Computed values

| formula | case | method | remark | result |
|---|---|---|---|---|
| Mo(110) (clean) | band of the C-H stretch of CH bonded to two C and Mo (2 modes per cell) at the reacting site after the step C5H5* → C5H4* + H* (earlier: Cp is adsorbed alone), slab model with a cell area of 1.1 nm² | r2SCAN+rVV10 | such values missed their lab check in r2SCAN+rVV10; the product may have lower forms | minimum harmonic wavenumber among the band's modes 3182 cm^-1; harmonic vibrational frequency of the band's highest mode 3198 cm^-1 |
| Langmuir–Hinshelwood step TaBr5* + H* → TaBr4* + HBr* on H-precovered (17.2 H per nm²), Al-terminated Al3Ta(110) | periodic surface cell of 1.4 square nanometres | optB88-vdW//rev-vdW-DF2 | the same calculation in rev-vdW-DF2 missed its lab check on clean surfaces' barriers; the surface itself rearranges; the layer rearranges into a higher form than its reference, and a lower one may exist; it may split as it lands; the barrier may be too high, as the path starts above the reactants' lowest state; close to its periodic image, so may depend on the cell's size; the search may have missed a lower arrangement of the layer; may include a further rebuilding of the surface; the path's real top is probably higher; only an estimate, as no saddle converged | activation barrier with respect to the separately adsorbed reactants 3.66 eV |